DFT results

## VOBr2 (Imm2)
r²SCAN+rVV10 results
formation energy: -1.6 eV/atom

## LaAcAl2O6 (I4/mmm)
HSE06 results
theoretical band-gap energy: 5.2 eV

## KBOS (Cmc21)
PBE results
volume: 21 A^3/atom

## Os2Pt2H (P-3m1)
r²SCAN+rVV10 results
density ρ: 20.19 g cm⁻³
E_compound − E_competing phases: 67 meV per atom
cohesion energy: 6.29 eV/atom
DOS at E_F: 0.70 per eV per atom

## Ta2Se (P4/nmm)
rev-vdW-DF2 results
density ρ: 12.90 g cm⁻³
DOS at E_F: 0.685 per eV per atom

## K3LiO2 (Ibam)
HSE06 results
magnetic moment per atom: 0.0 μB/atom

## OsAsP (Pmn21)
r2SCAN results
theoretical minimum direct energy gap: 1.20 eV

## Sr2ZrGeO6 (P4/mbm)
HSE06 results
theoretical band-gap energy: 4.0 eV

## Sr2FePtO6 (R-3)
r2SCAN results
volume: 12 A^3/atom

## HfTiO4 (I41/amd)
r2SCAN results
volume: 12 A^3/atom

## Ni6CoO7 (R3m)
r²SCAN+U results
formation energy: -1.2 eV/atom

## SiPNH6 (P-1)
r²SCAN+D4 results
magnetic moment per atom: 0.0 μB/atom